Computed values

With DFT-LDA, we obtain for GeHf2N4 (P21/m) an avg. NN distance at the Hf site (4 neighbors) of 2.041 Å.